Computed values

1. Cl2 V1 (space group #227): a test of r2SCAN+U+rVV10's magnetic order (no splitting calculated) mean AM spin splitting at the HSE06 level 0.000 eV
2. F2 Mn1 (space group #225): PBE maximum on-site magnetic moment 4.33 μ_B, magnetic polarization J 0.00 T, energy of the lowest non-ferromagnetic order relative to the ferromagnetic state -26 meV per magnetic atom [experiment: F2 Mn1 (rutile, P42/mnm): ordered moment = 5 μB (for Mn)]
3. Ni1 O6 Po1 Ra2 (space group #166): r2SCAN+U mass per unit volume 8.79 g cm⁻³
4. LuBiO2Se (space group P21/m): HSE06 theoretical smallest direct gap 3.24 eV